DFT results

Formula & Space group & Functional & Remark & Formation energy [eV per atom] \\
\hline
Cu2 Ga2 Mg1 Ti1 & No. 164 & RPA@r2SCAN & - & -0.3 \\
MgZn2O3 & Imm2 & r²SCAN & - & -2.0 \\
ordered Mg$_{0.25}$Cd$_{0.75}$B$_2$ & No. 191 & r2SCAN+D4 & doubtful: it includes the strain energy of another functional's geometry & 0.3 \\
Au1 K5 O2 Te1 & No. 123 & r2SCAN+D3(BJ) & doubtful: it includes the strain energy of another functional's geometry & -1.2 \\
Sc2V2O7 & C2/m & LAK & doubtful: it includes the strain energy of another functional's geometry & -3.3 \\
Ge1 Mg2 O4 & No. 74 & HSE & - & -2.4 \\
Be2 S3 Se2 Zn3 & No. 160 & GGA-PBEsol & - & -0.8 \\
Nb5 Pt1 & No. 65 & WC & - & -0.2 \\